With DFT (PBEsol), we obtain for CaO [Fm-3m] (in tension along [100], other stresses relaxed) a true stress at 1% tensile strain of 1.92 GPa, a true stress at 2.5% tensile strain of 4.36 GPa, a true stress at 5% tensile strain of 7.48 GPa and a true stress at 7.5% tensile strain of 9.64 GPa.
With DFT (PBEsol), we obtain for cobalt [P63/mmc] (uniaxial strain ε_zz, z ⊥ (11-20), ε_xx = ε_yy = ε_xy = 0) (remark: past the first instability in PBEsol) a true stress at 60% tensile strain of 33.6 GPa.
Calculations on cadmium telluride [F-43m] (uniaxial strain ε_zz, z ⊥ (111), ε_xx = ε_yy = ε_xy = 0) with RPBE yield a true stress at 1.2% tensile strain of 0.63 GPa, a true stress at 3% tensile strain of 1.52 GPa, a true stress at 6% tensile strain of 2.80 GPa, a true stress at 9% tensile strain of 3.70 GPa, a true stress at 10.5% tensile strain of 3.93 GPa and a true stress at 11.4% tensile strain of 3.96 GPa.
With RPBE, we obtain for lanthana [P-3m1] (A-type structure, [2-1-10] uniaxial tension, remaining stress components relaxed to zero) a true stress at 1% tensile strain of 0.45 GPa, a true stress at 2.5% tensile strain of 1.12 GPa and a true stress at 5% tensile strain of 2.39 GPa.
Calculations on ZnS [F-43m] (in tension along [110], other stresses relaxed) with RPBE yield a true stress at 1% tensile strain of 0.83 GPa, a true stress at 2.5% tensile strain of 2.03 GPa, a true stress at 5% tensile strain of 3.84 GPa, a true stress at 7.5% tensile strain of 5.44 GPa, a true stress at 10% tensile strain of 6.76 GPa and a true stress at 12.5% tensile strain of 7.81 GPa.
With RPBE, we obtain for WC [P-6m2] (WC-type structure, under a constant hydrostatic pressure of 4 GPa, in tension along [2-1-10], other stresses relaxed, stress and strain counted from the hydrostatic state) a true stress at 15% tensile strain of 55.7 GPa, a true stress at 17.5% tensile strain of 59.7 GPa, a true stress at 20% tensile strain of 62.5 GPa, a true stress at 22.5% tensile strain of 63.6 GPa, a true stress at 25% tensile strain of 63.6 GPa and a true stress at 27.5% tensile strain of 62.9 GPa.
Calculations on Ge [P63/mmc] (hexagonal-diamond structure, in tension along [10-10], other stresses relaxed) with DFT (r2SCAN) yield a true stress at 15% tensile strain of 13.6 GPa, a true stress at 17.5% tensile strain of 14.4 GPa, a true stress at 20% tensile strain of 14.6 GPa, a true stress at 22.5% tensile strain of 14.6 GPa and a true stress at 25% tensile strain of 14.2 GPa.
Calculations on NbAl3 [I4/mmm] (D022 structure, under a constant hydrostatic pressure of 4 GPa, in tension along [001], other stresses relaxed, stress and strain counted from the hydrostatic state) with DFT (PBEsol) (remark: past the first instability in r2SCAN) yield a true stress at 32.5% tensile strain of 34.9 GPa.
Calculations on an ordered alloy with Ga substituting for 1 of 16 Cu atoms in copper [Fm-3m] (neutral Cu15Ga cell of space group Im-3m, uniaxial tension along [110], other stress components relaxed) with DFT (r2SCAN) yield a true stress at 1% tensile strain of 1.39 GPa, a true stress at 2.5% tensile strain of 2.97 GPa, a true stress at 5% tensile strain of 4.60 GPa, a true stress at 6.2% tensile strain of 4.92 GPa, a true stress at 6.9% tensile strain of 4.96 GPa and a true stress at 7.5% tensile strain of 4.93 GPa.
With DFT (PBEsol), we obtain for zirconium dioxide [Pca21] (polar o-phase (b < c < a setting), uniaxial tensile stress along [001], lateral stresses relaxed) a true stress at 8.8% tensile strain of 21.2 GPa, a true stress at 9.1% tensile strain of 20.9 GPa, a true stress at 9.4% tensile strain of 20.5 GPa and a true stress at 10% tensile strain of 17.8 GPa.
With DFT (PBEsol), we obtain for KTO [Pm-3m] (cubic perovskite, uniaxial tension along [110], lateral stresses relaxed) (remark: past the first instability in r2SCAN) a true stress at 30% tensile strain of 56.9 GPa, a true stress at 32.5% tensile strain of 58.2 GPa, a true stress at 35% tensile strain of 58.9 GPa, a true stress at 37.5% tensile strain of 59.0 GPa, a true stress at 40% tensile strain of 58.7 GPa and a true stress at 42.5% tensile strain of 58.4 GPa.
With RPBE, we obtain for Re [P63/mmc] (in tension along [0001], other stresses relaxed) (remark: in r2SCAN the structure is unstable, or nearly so, even before it's strained) a true stress at 1% tensile strain of 5.43 GPa, a true stress at 2.5% tensile strain of 13.2 GPa, a true stress at 5% tensile strain of 24.9 GPa, a true stress at 7.5% tensile strain of 34.3 GPa, a true stress at 10% tensile strain of 41.7 GPa and a true stress at 12.5% tensile strain of 45.9 GPa.